Computed values

Ag at the [-111] Σ13 (431) symmetric tilt grain boundary in fcc Cu, one solute atom per 0.98 nm² by DFT-PBEsol (remark: the same calculation in r2SCAN missed its lab check) → min E_seg vs. substitutional solute in bulk Cu (E_seg < 0: segregation favored) -0.61 eV